We ran r2SCAN on RuGd2LiO6 (P2_1/c) and found that its distance to the next valence band of its spin is 0.00 eV.
We ran r2SCAN on CmCO (C2/m) and found that its distance to the next valence band of its spin is 0.30 eV.
When NiMgAg2F6 (Fm-3m) is calculated with r2SCAN+U, the distance to the next valence band of its spin is 0.00 eV.
We ran r2SCAN+U+rVV10 on MnRaCl5 (Cc) and found that its distance to the next valence band of its spin is 0.00 eV.
When MnY2LiS5 (Cmc2_1) is calculated with r2SCAN, the distance to the next valence band of its spin is 0.08 eV.
We ran r2SCAN+rVV10 on NaIrCl6 (C2/c) and found that its distance to the next valence band of its spin is 0.13 eV.
We ran r2SCAN+U on BaMnB2O6 (R-3) and found that its distance to the next valence band of its spin is 0.01 eV.
When ZrNi2Na2S4 (P-1) is calculated with r2SCAN, the distance to the next valence band of its spin is 0.22 eV.
We ran r2SCAN on Np2Fr2O7 (C2/m) and found that its distance to the next valence band of its spin is 0.50 eV.
We ran r2SCAN+rVV10 on VFeCs2S4 (Fddd) and found that its distance to the next valence band of its spin is 0.00 eV.
When Gd3O4Cl (Cmcm) is calculated with r2SCAN, the distance to the next valence band of its spin is 0.00 eV.
When C2H6MnO6S (Fddd) is calculated with r2SCAN+U+rVV10, the distance to the next valence band of its spin is 0.00 eV.